Formula & Symmetry & System & Functional & Remark & Result & experimental value \\
\hline
Sn₄AuAg₁₁ & Pm & pair in the close arrangement & r²SCAN & doubtful & electronic density of states near the Fermi level (within about 0.4 eV) 0.275 states/eV per atom & - \\
CoPdNi3 & Cm & - & GAM & - & calculated VBM–CBM gap 0.00 eV & - \\
Ba2Ca3Ag2 & C2/m & (110) surface, 4.2 Å film & rev-vdW-DF2 & - & electronic density of states near the Fermi level (within about 0.2 eV) 0.804 states/eV per atom & - \\
AlCo₃ & I4/mmm & - & PET-OMat-S (machine-learned potential) & - & C44 129.7 GPa; Poisson's ratio (Hill) 0.340; vL (polycrystal) 6.015 km/s; speed of sound (shear waves, polycrystal) 2.963 km/s; elastic-constant Debye temperature TD 440.3 K & - \\
Ag₃AsS₄ (silver tetrathioarsenate) & Pmn2₁ & Cu incorporated on the As sublattice, 1 out of 4 & r²SCAN & - & calculated largest spacing between adjacent energy levels near the Fermi level 0.471 eV; calculated energy of the lowest unoccupied state relative to the highest occupied state 0.000 eV & - \\
CoMoVTi & F-43m & - & TM & - & electronic density of states near the Fermi level (within about 0.4 eV) 0.787 states/eV per atom & - \\
Al₅Cu₇Zr & C2 & neutral Cu on the Al site (next to 4 Al, 6 Cu and 2 Zr), 26 atoms per supercell, pure elements as reference & r²SCAN & - & formation enthalpy 0.78 eV & - \\
Sn₂Pb₃S₄Se & I4mm & (100)-oriented surface, 8.3 Å thick film & HISS+SOC & doubtful: the cells may differ in a second way, such as a distortion that only some of them made, so their differences needn't come from the stated change & IP 4.91 eV & - \\
ordered Sr₁.₅Ca₀.₅Zn & P4mm & (110)-oriented surface, 5.4 Å thick film & SOGGA & - & work function φ 2.66 eV & - \\
Ir₂TaScCa & - & (100)-oriented film, with a thickness of about 9 Å & MS1 & - & work function φ 3.44 eV & - \\
Sn₆SiO₈ & I-4m2 & Ru incorporated on the Sn sublattice, 1 out of 12 & PBEsol & - & energy of substitution 4.32 eV & - \\
VMo₃S₆Se₂ & P-6m2 & Cl incorporated on the S sublattice (site 2 of 3), 1 out of 18 & HSE06 & - & electronic density of states near the Fermi level (within about 0.4 eV) 0.164 states/eV per atom; spin polarization near EF -33.86 %; cell spin magnetic moment 2.01 Bohr magnetons; maximum site-projected spin moment 1.251 Bohr magnetons & - \\
AlZnPS & R3m & (11-20)-oriented surface, 9.6 Å thick film & r²SCAN & - & specific surface energy 0.79 J m-2 & - \\
Ir₃FeRu & C2/m & - & HSE06 & - & total magnetic moment per atom 0.72 Bohr magnetons per atom & - \\
InAuSe₂ & Fmm2 & - & PBEsol & - & calculated VBM–CBM gap 1.48 eV & - \\
Sn₅Ba₃ & Cmcm & Ca incorporated on the Ba sublattice (10-fold site), 1 out of 12 & r²SCAN & - & lattice parameter a 11.06 Å; lattice parameter b 9.066 Å; unit-cell parameter c 11.18 Å; doped-site bond distance d_avg, averaged over the 10 nearest neighbours 3.606 Å; ΔV/V (per-atom volumes) -1.526 % & - \\
TiSc₄N₄ & I4/m & W incorporated on the Sc sublattice, 1 out of 16 & r²SCAN & - & electronic density of states near the Fermi level (within about 0.4 eV) 0.403 states/eV per atom & - \\
Y2C3N6 & C2/m & Ge substituting for N (site 3 of 3), 1 in 18 & PBEsol & - & calculated energy of the lowest unoccupied state relative to the highest occupied state 0.510 eV & - \\
Bi₂Rh₂Sr & P2₁/m & (010)-oriented surface, 9.5 Å thick film & WC & doubtful: the cells may differ in a second way, such as a distortion that only some of them made, so their differences needn't come from the stated change & work function φ 3.85 eV & - \\
ZnAg₂F₅ & Cmcm & - & PBEsol & - & average volume per atom 15.4 Å³ per atom & - \\
Ti5Ir6Zn & Immm & - & HSE06 & - & calculated VBM–CBM gap 0.00 eV & - \\
IrV₃Zr₂ & R-3m & - & PBEsol & doubtful: the average over energy may be far from the value at the Fermi level itself, and can even change the other way & electronic density of states near the Fermi level (within about 0.4 eV) 0.887 states/eV per atom & - \\
Mg2ZnCdS3Se & Amm2 & - & PBEsol & - & vL (polycrystal) 4.856 km/s; speed of sound (shear waves, polycrystal) 2.333 km/s; elastic-constant Debye temperature TD 274.5 K & - \\
Zr₅HfP₆ & C2/m & W incorporated on the Zr sublattice (site 3 of 3), 1 out of 15 & PBEsol & - & electronic density of states near the Fermi level (within about 0.4 eV) 0.509 states/eV per atom & - \\
Ba2CaNbO6 & C2/m & - & PBEsol & - & electronic density of states near the Fermi level (within about 0.2 eV) 0.954 states/eV per atom & - \\
Mo₈Ta & I4/mmm & W incorporated on the Mo sublattice (next to 6 Mo and 2 Ta), 1 out of 24 & HSE06 & - & electronic density of states near the Fermi level (within about 0.4 eV) 0.427 states/eV per atom & - \\
Mg6PtAg2 & P-3m1 & - & SevenNet-l3i5 (machine-learned potential) & - & C44 6.63 GPa; Poisson's ratio (Hill) 0.425; vL (polycrystal) 3.562 km/s; speed of sound (shear waves, polycrystal) 1.287 km/s; elastic-constant Debye temperature TD 162.6 K & - \\
MgO & P63mc & (10-10) surface, 11.3 Å film & HSE03 & - & calculated Eg^dir 3.253 eV & bulk MgO (Fm-3m): band gap = 7.8 eV (direct) \\
Bi₂Zn₂Ba & P-3m1 & (10-11)-oriented surface, 3.6 Å thick film & r²SCAN & - & electron affinity 3.63 eV & - \\
SrZn2 & - & (10-11) film, about 14 Å thick & PBEsol & - & calculated VBM–CBM gap 0.00 eV & - \\
AlB₅N₆ & C2 & (100)-oriented surface, 7.9 Å thick film & HSE06 & - & electron affinity 4.22 eV & - \\
ThCs₂Cl₆ & Fm-3m & (111)-oriented surface, 12.3 Å thick film & r2SCAN+rVV10 & - & electron affinity 2.01 eV & - \\